Calculated properties

Cu<sub>2</sub>SnBi in P-3m1, (10-10) slab, 7.3 Å film
functional: SOGGA
electron work function: 4.19 eV

Heusler NdCu2In, (110)-oriented surface, slab thickness = 4.7 Å
functional: TM
electronic density of states near the Fermi level (within about 0.2 eV): 1.242 states/eV per atom
spin polarisation in the vicinity of the Fermi level: 48.13 %
largest atomic spin magnetic moment: 3.274 μB

PtSi<sub>3</sub>P<sub>2</sub> in P1
functional: r2SCAN meta-GGA
lattice constant a: 4.867 Å
unit-cell edge length b: 5.502 Å
lattice constant c: 8.104 Å

Ta<sub>3</sub>MoW<sub>4</sub>B<sub>4</sub> in Amm2
functional: HSE12s+SOC
computed band gap: 0.00 eV

SrI<sub>4</sub> in P-1, neutral Sr vacancy defect, 30-atom cell, Sr-rich
functional: r2SCAN meta-GGA
remark: doubtful: it includes the strain energy of another functional's geometry
defect formation energy: 7.21 eV

In<sub>2</sub>GaAlP<sub>4</sub> in Pc, neutral Al self-interstitial, 32-atom cell, from the pure elements
functional: HSE06 hybrid DFT
remark: doubtful: it includes the strain energy of another functional's geometry
defect formation energy: 3.28 eV

Ti<sub>5</sub>GeSi<sub>2</sub> in Fmmm, neutral Ge on the Ti site (14-fold site), 32-atom cell
functional: r2SCAN meta-GGA
electronic density of states near the Fermi level (within about 0.4 eV): 0.857 states/eV per atom

BaLaAu<sub>4</sub>, (11-20) film, about 7 Å thick (on the ordered crystal's own axes), with Pt for the outermost Au
functional: HSE06 hybrid DFT
electron work function: 3.47 eV

AlBNP in P3m1, (11-20) slab, 4.7 Å film
functional: HSE06 hybrid DFT
ionization potential (IP): 5.91 eV

Pb<sub>4</sub>Se<sub>3</sub>Te in P4/mmm, Te-site Bi, 1 in 4
functional: optB88-vdW
remark: doubtful
total spin magnetic moment of the cell: 0.360 μB
largest atomic spin magnetic moment: 0.117 μB

BaSn<sub>2</sub>O<sub>3</sub> in Pca2<sub>1</sub>, O-site As (site 2 of 3), 1 in 12
functional: r2SCAN meta-GGA
lattice constant a: 10.17 Å
unit-cell edge length b: 8.619 Å
lattice constant c: 5.923 Å
average distance from the impurity site to the 2 nearest atoms: 2.572 Å
atomic volume change ΔΩ/Ω<sub>0</sub>: 5.899 %

LaYFe<sub>2</sub>CGe<sub>2</sub> in Cm, (010) slab, 8.0 Å film
functional: HSE06 hybrid DFT
remark: doubtful: it includes the strain energy of another functional's geometry
surface energy per unit area: 1.11 J m⁻²

BaIrRhP<sub>2</sub> in I-4m2, (100) slab, 3.9 Å film
functional: DFT (PBEsol)
electronic density of states near the Fermi level (within about 0.2 eV): 1.034 states/eV per atom

Ti<sub>5</sub>Sn<sub>3</sub> in P6<sub>3</sub>/mcm, Sn-site Pb, 1 in 12
functional: DFT-LDA
remark: doubtful: it includes the strain energy of another functional's geometry
substitution energy: 0.62 eV

Cs<sub>4</sub>RhO<sub>4</sub> in I4/m, (100) slab, 4.3 Å film
functional: r2SCAN meta-GGA
remark: not the ground state
net spin moment: 0.33 μ_B/atom

Pb<sub>5</sub>SSe<sub>2</sub>Te<sub>2</sub> in I4mm, (100) slab, 9.3 Å film
functional: DFT-LDA
remark: doubtful: it includes the strain energy of another functional's geometry
surface energy per unit area: 0.30 J m⁻²